Calculated properties

[hybrid DFT (HSE06)] YMn2GeSi (I4mm), (100) surface, 5.8 Å film: computed band gap = 0.00 eV
[DFT (r2SCAN)] hexagonal perovskite Ru2LaBa3O9: lattice constant a = 5.962 Å, lattice constant c = 15.14 Å [experiment: a = 5.958, c = 15.006 Å (6H perovskite)]
[DFT (r2SCAN)] yttrium vanadate (I41/amd, tetragonal), Se_V defect, on 1 of 6 sublattice sites: net spin moment of the cell = 1 μB, largest spin moment on one atom = 0.173 μB
[vdW-DF-C09] Ca-Ir-Al-Ga compound Ca6Ir6Al2Ga (Immm, orthorhombic) (remark: doubtful: it includes the strain energy of another functional's geometry): formation energy = -0.59 eV per atom
[MACE-MPA-0+D3(BJ) (machine-learned potential)] Ga6InAlTe4Se4 (P1, triclinic): shear modulus (Hill average) = 16.36 GPa, Young's modulus (Hill average) = 41.34 GPa, highest zone-centre vibration of the computed cell = 350.4 cm⁻¹, energy of mixing from InGa3Te2Se2 and AlGa3Te2Se2 in the Cm structure = 0.508 meV/atom, Poisson's ratio (Hill average) = 0.263
[PBEsol+D3(BJ)] SrCaCu4Al6 (P6/mmm) (remark: doubtful: it includes the strain energy of another functional's geometry): energy of mixing from SrCu2Al3 and CaCu2Al3 in the P6/mmm structure = 2.251 meV/atom
[rVV10] In3Te4 (R-3m), Bi substituting for In (site 1 of 2), 1 in 12: density of states within about 0.4 eV of the Fermi level = 0.349 states/eV per atom
[DFT (PBEsol)] (100) mercuric sulfide surface (Pmmn, orthorhombic), 8.4 Å thick film: surface energy = 0.21 J/m²
[DFT (r2SCAN)] InSeS (P21/c), Cd substituting for In, 1 in 8: substitution energy = 1.14 eV
[r²SCAN+SOC] Pt-Cu compound Pt5Cu3 (R-3m, rhombohedral), V_Pt^{0} defect (site 2 of 3), 32-atom host supercell: density of states within about 0.4 eV of the Fermi level = 0.657 states/eV per atom
[OFR2] calcium nickel silver antimonide (Ca2Ni3AgSb4) (P-4m2, tetragonal): density of states within about 0.4 eV of the Fermi level = 0.485 states/eV per atom
[DFT (r2SCAN)] Ba-Mg-Au-Zn compound BaMgAu2Zn (I-4m2, tetragonal): computed band gap = 0.00 eV
[DFT (PBEsol)] Si2GeSn (P2/m): volume = 24.0 Å³ per atom
[DFT (r2SCAN)] Pt2K2RbCsTe4 (C2, monoclinic) (remark: doubtful): hole mass (harmonic mean over directions) = 0.932 m_e
[PBEsol+SOC] Cu2NaH2Se2O10 (C2/m, monoclinic): largest spin moment on one atom = 0.275 μB, largest orbital moment on one atom, in size = 0.015 μB
[PET-OMat-S (machine-learned potential)] scandium platinum aluminum silicide (Sc2Pt4AlSi3) (P-4m2, tetragonal), Sc_Pt^{0} defect (site 3 of 3), 40-atom simulation cell, with respect to the elemental phases: formation energy = 3.53 eV